DFT results

r2SCAN run on intermetallic CoRu3Cu3 (space group #44) finished: density = 10.37 g/cm^3, mean NN distance = 2.556 Å, lattice parameter a = 2.658 Å, b lattice parameter = 3.662 Å, lattice parameter c = 18.18 Å, average distance from Ru to its 12 nearest neighbors = 2.622 Å
PBEsol+D3 run on NaLi2LaBi2 (space group C2/m), neutral Li vacancy, 24-atom cell, from the pure elements (remark: doubtful: it includes the strain energy of another functional's geometry) finished: formation energy E_f = 1.4 eV
PBEsol run on ordered In0.5Ga0.5O (space group #166), (10-10)-oriented surface, 5.2 Å film finished: surface energy per unit area = 1.2 J/m2
PBEsol run on URuB4 (uranium ruthenium boride) (space group #65), (0 1 0)-oriented surface, 14.0 Å film finished: vacuum work function = 3.2 eV
HSE03+SOC run on Ag3SeF2 (space group #71), (0 1 0)-oriented surface, 5.2 Å film (remark: doubtful: it includes the strain energy of another functional's geometry) finished: surface energy per unit area = 0.2 J/m2
PBEsol run on SmAgPb (space group Cmc21) finished: magnetization M = 1.9 μB per atom
MS2 run on Al5As3Sb2 (space group Cm), (010) surface, 8.3 Å film finished: valence band maximum below the vacuum level = 5.4 eV
PBEsol run on Ti2VC2 (space group C2/m) finished: volume per atom = 11 Å^3/atom